Simulation summary

When I-Cu2WS4 is calculated with PBEsol, with HSE06's band energies, the n-type weighted mobility μn(md*/m0)^(3/2) is 130 cm² V⁻¹ s⁻¹ and the c-axis electron mobility (tetragonal, trigonal or hexagonal) is 9 cm² V⁻¹ s⁻¹.
When defect chalcopyrite CdIn2Te4 [I-4, #82] is calculated with PBEsol, with HSE06's band energies, the n-type weighted mobility μn(md*/m0)^(3/2) is 51 cm² V⁻¹ s⁻¹ and the electron mobility along the c axis is 850 cm² V⁻¹ s⁻¹.
When Li2SrSnTe4 [I-42m, #121] is calculated with PBEsol, with HSE06's band energies, the n-type weighted mobility μn(md*/m0)^(3/2) is 20 cm² V⁻¹ s⁻¹ and the c-axis electron mobility (tetragonal, trigonal or hexagonal) is 110 cm² V⁻¹ s⁻¹.
When layered hexagonal MgMoN2 is calculated with PBEsol, with HSE06's band energies, the n-type weighted mobility μn(md*/m0)^(3/2) is 790 cm² V⁻¹ s⁻¹, the product of the hole mobility and the 3/2 power of the relative DOS effective mass is 190 cm² V⁻¹ s⁻¹, the basal-plane hole mobility (tetragonal, trigonal or hexagonal crystal) is 750 cm² V⁻¹ s⁻¹, the c-axis electron mobility (tetragonal, trigonal or hexagonal) is 0.0 cm² V⁻¹ s⁻¹ and the ambipolar carrier mobility is 265 cm² V⁻¹ s⁻¹.
When BaHo2PdO5 [P4/mbm, #127] is calculated with PBEsol, with HSE06's band energies, the n-type weighted mobility μn(md*/m0)^(3/2) is 32 cm² V⁻¹ s⁻¹ and the c-axis electron mobility (tetragonal, trigonal or hexagonal) is 3 cm² V⁻¹ s⁻¹.
We ran PBEsol, with HSE06's band energies on RbNa2NbO4 [I-42m, #121] and found that its n-type weighted mobility μn(md*/m0)^(3/2) is 11 cm² V⁻¹ s⁻¹, its c-axis electron mobility (tetragonal, trigonal or hexagonal) is 17 cm² V⁻¹ s⁻¹ and its CB valley factor is 1.0.
When Cu2GaAlO4 [P-3m1, #164] is calculated with PBEsol, with HSE06's band energies, the n-type weighted mobility μn(md*/m0)^(3/2) is 87 cm² V⁻¹ s⁻¹ and the electron mobility along the c axis is 260 cm² V⁻¹ s⁻¹.